First-principles data

Within PBEsol with a finer k-mesh on r2SCAN+rVV10 geometries, a wurtzite Al₀.₈₆Sc₀.₁₄N(0001) slab between two WSi₂(110) contacts held at equal potential (8 cation planes thick, ordered alloy with zigzag chains of the rarer cation, tetragonal WSi2 strained to fit the film, abrupt single-domain model) (remark: the same calculation in r2SCAN+rVV10 missed its lab check; the electrode is strained by up to 7.7%; an electrode reconstructed; includes any change in the interface's bonding) is found to have an n-type SBH difference between polarization states (away from minus toward the electrode) of -0.39 eV.
Within TASK on r2SCAN+rVV10 geometries, the short-circuited W(110)/Pca2_1-Hf₀.₅Zr₀.₅O₂(001)/W(110) heterostructure (8 cation planes thick, ordered alloy, bcc W strained to fit the film, abrupt single-domain model, polarization counted from cubic fluorite, with Ta in place of the metal of the electrode's first plane at its top interface, at the bottom electrode) (remark: the same calculation in r2SCAN+rVV10 missed its lab check; includes any change in the interface's bonding) is found to have an n-type SBH difference between polarization states (away from minus toward the electrode) of -0.58 eV.
Within RPBE on r2SCAN+rVV10 geometries, a wurtzite-phase Al₀.₈₆B₀.₁₄N (0001) layer between two grounded Nb-terminated NbN (111) contacts (8 cation planes thick, ordered alloy with zigzag chains of the rarer cation, rock-salt NbN strained to fit the film, single domain) (remark: the same calculation in r2SCAN+rVV10 missed its lab check; an electrode reconstructed; an interface reacted; includes any change in the interface's bonding) is found to have an n-type SBH difference between polarization states (away from minus toward the electrode) of -0.41 eV.
Within r2SCAN+rVV10, a shorted FeCAP made of (001)-oriented Pca21 Hf₀.₅Zr₀.₅O₂ and (111)-oriented, titanium-terminated TiN electrodes (8 cation planes thick, ordered alloy, rock-salt TiN strained to fit the film, abrupt single-domain model, polarization counted from cubic fluorite, with Sc in place of all the outermost cations and 1/2 O removed for each outermost cation at its top interface, at the bottom electrode) (remark: this method missed its lab check; electrons in the film probably pin an interface's barrier; includes any change in the interface's bonding) is found to have an n-type SBH difference between polarization states (away from minus toward the electrode) of 0.45 eV.
Within PBEsol on r2SCAN+rVV10 geometries, the short-circuited W(110)/Pca2_1-ZrO₂(001)/W(110) heterostructure (8 cation planes thick, bcc W strained to fit the film, abrupt single-domain model, polarization counted from cubic fluorite, with 1/2 O removed for each outermost cation at its top interface, at the bottom electrode) (remark: the same calculation in r2SCAN+rVV10 missed its lab check; includes any change in the interface's bonding) is found to have an n-type SBH difference between polarization states (away from minus toward the electrode) of -0.34 eV.
a shorted capacitor of wurtzite Ga0.67Sc0.33N (0001) between Pd(111) electrodes (8 cation planes thick, ordered alloy with zigzag chains of the rarer cation, fcc Pd strained to fit the film, abrupt single-domain model) was studied in PBEsol with a finer k-mesh on r2SCAN+rVV10 geometries (remark: the same calculation in r2SCAN+rVV10 missed its lab check; includes any change in the interface's bonding), where its n-type SBH difference between polarization states (away from minus toward the electrode) equals 0.16 eV.
a shorted MIM capacitor with a wurtzite Al₀.₆₇Sc₀.₃₃N(0001) dielectric and Mo(110) electrodes (8 cation planes thick, ordered alloy with zigzag chains of the rarer cation, bcc Mo strained to fit the film, abrupt single-domain model, with Ru in place of the metal of the electrode's first plane at its top interface, at the bottom electrode) was studied in r2SCAN+rVV10 (remark: this method missed its lab check; an electrode reconstructed; includes any change in the interface's bonding), where its n-type SBH difference between polarization states (away from minus toward the electrode) equals -0.30 eV and its effective screening length equals -0.013 Å.
Within PBEsol on r2SCAN+rVV10 geometries, a VN(001)/P4mm-PbTiO₃(001)/VN(001) capacitor under short-circuit boundary conditions (16 cation planes thick, ending in TiO2 below and PbO above, rock-salt VN strained to fit the film, abrupt single-domain model, at the bottom electrode) (remark: the same calculation in r2SCAN+rVV10 missed its lab check; the electrode is strained by up to 5.3%; sensitive to spin; carriers spilled into the film in r2SCAN+rVV10, so barriers and fields reflect a pinned band edge, not the interface; electrons in the film probably pin an interface's barrier; sensitive to the k-mesh; includes any change in the interface's bonding) is found to have an n-type SBH difference between polarization states (away from minus toward the electrode) of 0.29 eV.
Within LDA on r2SCAN+rVV10 geometries, a shorted FeCAP made of (001)-oriented Pca21 ZrO₂ and (111)-oriented, zirconium-terminated ZrN electrodes (8 cation planes thick, rock-salt ZrN strained to fit the film, abrupt single-domain model, polarization counted from cubic fluorite) (remark: the same calculation in r2SCAN+rVV10 missed its lab check; the electrode is strained by up to 6.2%; a band edge is near the Fermi level in r2SCAN+rVV10, so carriers may spill into the film; electrons in the film probably pin an interface's barrier; includes any change in the interface's bonding) is found to have an n-type SBH difference between polarization states (away from minus toward the electrode) of 0.47 eV.
a shorted FeCAP made of (001)-oriented Pca21 HfO₂ and (111)-oriented, titanium-terminated TiC electrodes (8 cation planes thick, rock-salt TiC strained to fit the film, abrupt single-domain model, polarization counted from cubic fluorite) was studied in LDA on r2SCAN+rVV10 geometries (remark: the same calculation in r2SCAN+rVV10 missed its lab check; includes any change in the interface's bonding), where its n-type SBH difference between polarization states (away from minus toward the electrode) equals 0.44 eV.
Within TASK on r2SCAN+rVV10 geometries, a shorted capacitor of polar (Pca21) Hf0.5Zr0.5O2 (111) between Rh(111) electrodes (6 cation planes thick, ordered alloy, fcc Rh strained to fit the film, abrupt single-domain model, polarization counted from cubic fluorite, with 1/2 O added for each outermost cation at its top interface, at the top electrode) (remark: the same calculation in r2SCAN+rVV10 missed its lab check; includes any change in the interface's bonding) is found to have an n-type SBH difference between polarization states (away from minus toward the electrode) of -0.20 eV.
Within r2SCAN+rVV10, a shorted capacitor of wurtzite ZnO (0001) between MoSi2(110) electrodes (8 cation planes thick, tetragonal MoSi2 strained to fit the film, abrupt single-domain model) (remark: this method missed its lab check; the electrode is strained by up to 5.6%; carriers spilled into the film in r2SCAN+rVV10, so barriers and fields reflect a pinned band edge, not the interface; includes any change in the interface's bonding) is found to have an n-type SBH difference between polarization states (away from minus toward the electrode) of -0.92 eV and an effective screening length of -0.045 Å.
Within r2SCAN+rVV10, a polar tetragonal (P4mm) PbZr₀.₅Ti₀.₅O₃(001) slab between the (001) faces of two short-circuited silver electrodes (16 cation planes thick, ending in (Zr,Ti)O2 below and PbO above, ordered alloy, fcc Ag strained to fit the film, single domain, at the bottom electrode) (remark: this method missed its lab check; sensitive to the k-mesh; an interface reacted; includes any change in the interface's bonding) is found to have an n-type SBH difference between polarization states (away from minus toward the electrode) of 1.67 eV and an effective screening length of 0.098 Å.
the short-circuited Ru(0001)/Pca2_1-HfO₂(111)/Ru(0001) heterostructure (6 cation planes thick, hcp Ru strained to fit the film, abrupt single-domain model, polarization counted from cubic fluorite, with 1 O removed for each outermost cation at its top interface, at the top electrode) was studied in PBEsol with a finer k-mesh on r2SCAN+rVV10 geometries (remark: the same calculation in r2SCAN+rVV10 missed its lab check; includes any change in the interface's bonding), where its n-type SBH difference between polarization states (away from minus toward the electrode) equals 0.24 eV.
FE HfO₂(111) (Pca2_1) between (111)-oriented vanadium plates with no voltage across them (6 cation planes thick, bcc V strained to fit the film, abrupt single-domain model, polarization counted from cubic fluorite) was studied in LDA on r2SCAN+rVV10 geometries (remark: the same calculation in r2SCAN+rVV10 missed its lab check; an electrode reconstructed; includes any change in the interface's bonding), where its n-type SBH difference between polarization states (away from minus toward the electrode) equals -0.15 eV.
a shorted capacitor of polar (Pca21) Hf0.5Zr0.5O2 (001) between Mo(110) electrodes (8 cation planes thick, ordered alloy, bcc Mo strained to fit the film, abrupt single-domain model, polarization counted from cubic fluorite, with Hf in place of all the outermost cations at its top interface, at the bottom electrode) was studied in LDA on r2SCAN+rVV10 geometries (remark: the same calculation in r2SCAN+rVV10 missed its lab check; includes any change in the interface's bonding), where its n-type SBH difference between polarization states (away from minus toward the electrode) equals -0.06 eV.